{"compound": "orthorhombic YSc₂In₂N₅", "space_group": "Imm2", "system": "(010) surface, film 4.6 angstroms in thickness", "method": "r2SCAN", "E_vac − E_VBM [eV]": 4.0}
{"compound": "monoclinic Sc₅AlN₆", "space_group": "C2/m", "method": "LDA (VWN)", "calculated E_gap (HOMO-LUMO) [eV]": 0.093}
{"compound": "tetragonal Hf₃TiO₈", "space_group": "I4̄2m", "method": "MS2", "remark": "doubtful: it includes the strain energy of another functional's geometry", "excess enthalpy over a mechanical mixture of P42/nmc HfO₂ and P42/nmc TiO₂ [meV per atom]": -23.13}
{"compound": "monoclinic Ga₃AlAs₂Bi₂", "space_group": "Cm", "system": "(010) surface, film 4.3 angstroms in thickness", "method": "PET-MAD-S 1.6+D3(BJ) (machine-learned potential)", "surface formation energy [J m-2]": 0.5}
{"compound": "triclinic Li₉Al₄", "space_group": "P1̄", "system": "(100) surface, film 13.0 angstroms in thickness", "method": "PBE", "surface formation energy [J m-2]": 0.9}
{"compound": "4H-zinc(II) selenide", "system": "(101̄0) surface, film 10.4 angstroms in thickness", "method": "r2SCAN", "surface formation energy [J m-2]": 0.5, "expt.": "ZnSe (F-43m): surface energy 0.6 J/m² ((110) face, fracture energy, fracture experiments)"}
{"compound": "rhombohedral yttrium orthoaluminate (YAlO₃)", "space_group": "R3̄c", "system": "(112̄0) surface, film 10.5 angstroms in thickness", "method": "PBEsol", "E_vac − E_VBM [eV]": 6.6}
{"compound": "orthorhombic silicon disulfide", "system": "In replacing Si (In_Si), 1 out of 16", "method": "PBE+D3(BJ)", "remark": "doubtful: the moment doesn't fit the electron count, so bands are partly filled on this k-mesh", "calculated maximum bandgap in the neighbourhood of the Fermi energy [eV]": 2.526, "calculated E_gap (HOMO-LUMO) [eV]": 0.000}
{"compound": "tetragonal Sr₂PbTiO₆", "space_group": "I4/m", "method": "PBEsol", "a-axis length [angstrom]": 5.652, "lattice constant c [angstrom]": 8.218, "mass density [g/cm^3]": 6.659, "mean nearest-neighbour distance [angstrom]": 2.096, "Sr–neighbour distance averaged over the 8 closest atoms [angstrom]": 2.698}
{"compound": "monoclinic In₃AlGaN₂Sb₃", "space_group": "Cm", "system": "(010) surface, film 8.0 angstroms in thickness", "method": "PBE", "E_vac − E_VBM [eV]": 4.6}
{"compound": "cobalt monophosphide (CoP)", "system": "(100)-oriented film, film thickness ~8 Å", "method": "rSCAN", "work function φ [eV]": 5.3}
{"compound": "monoclinic lithium nitride hydride (Li₄NH)", "space_group": "C2/c", "system": "C replacing N (C_N), 1 out of 4", "method": "r2SCAN+D3(BJ)", "M_tot per cell [μB]": 1, "highest spin moment of any atom [μB]": 0.359}